DFT results

Formula  Symmetry  Case  Functional  Lowest Γ-point phonon frequency excluding acoustic modes (imaginary reported as negative) [cm^-1]
marcasite-type RuAs2  -  -  r2SCAN  134.4
alpha-Zr  -  (10-10) in-plane biaxial strain of +3%  PET-OMat-S (machine-learned potential)  58.12
BaSiCO  P3m1  -  SevenNet-0 (machine-learned potential)  91.24
InC  P63mc  -  LDA  78.71